Calculated properties

With HSE06 on r²SCAN geometries, we obtain for an O atom (bonded to 3 In and 1 Zn; 3.64 Å from the defect) at interstitial H (charge -1; as a hydroxyl; nearest metals Zn at 2.3 Å, In at 2.6 Å, In at 2.7 Å, In at 2.8 Å and Ga at 2.9 Å) in amorphous InGaZnO4 of low density (4.75 g/cm³) (remark: such values missed their lab check; a learned potential made the glass; metals trap two of the electrons, and in HSE06 such forms are almost never as stable as charge +1; includes a lasting rearrangement of the glass; the sign means little, as η is near 1) a ¹⁷O quadrupolar coupling constant C_Q of 1.90 MHz.